| compound | symmetry | functional | result |
|---|---|---|---|
| K2Ti6O13 | C2/m | r2SCAN+rVV10 | G-modulus 36 GPa; elastic modulus 91 GPa |
| BeCu<sub>2</sub> | I4/mcm | DFT-r2SCAN | G-modulus 61 GPa; elastic modulus 161 GPa |
| La4Au3Zn4Si3 | Amm2 | DFT-r2SCAN | G-modulus 38 GPa |
| Li<sub>5</sub>LuNd<sub>4</sub>S<sub>8</sub>Se<sub>2</sub> | R-3m | DFT-r2SCAN | G-modulus 26 GPa; elastic modulus 65 GPa |
| CrGeMnO<sub>6</sub> | Pm | r2SCAN+U | G-modulus 128 GPa; elastic modulus 327 GPa |
| C<sub>2</sub>Cu<sub>2</sub>Sc | P-3m1 | DFT-r2SCAN | G-modulus 88.3 GPa; elastic modulus 229 GPa |
| Ni<sub>2</sub>O<sub>6</sub>TeZn | R3 | DFT-r2SCAN | G-modulus 72 GPa; elastic modulus 190 GPa |
| ThCr2Si2-type GdIr<sub>2</sub>Si<sub>2</sub> | - | DFT-r2SCAN | G-modulus 117 GPa; elastic modulus 289 GPa |
| HfNb<sub>2</sub>Ru<sub>4</sub>Ti | P4/mmm | DFT-PBE | G-modulus 62.1 GPa; elastic modulus 170 GPa |
| witherite (BaCO3) | Pnma | DFT-r2SCAN | G-modulus 23 GPa; elastic modulus 61 GPa |
| Fe<sub>2</sub>PrSi<sub>2</sub> | I4/mmm | DFT-r2SCAN | G-modulus 69 GPa; elastic modulus 172 GPa |
| Pt<sub>2</sub>Ta | Cmcm | DFT-PBE | G-modulus 78.4 GPa; elastic modulus 213 GPa |